First-principles data

formula & symmetry & system & functional & remark & strain normal to the (10-10) plane [%] \\
\hline
Ag1 Au1 Cu2 & P3m1, No. 156 & +2.4% equibiaxial strain in (10$\bar{1}$0) & DFT (PBEsol) & doubtful & -2.215 \\
Pb3Ge2Te5 & R-3m & +2% biaxial strain in the (10-10) plane & DFT (PBEsol) & - & -1.634 \\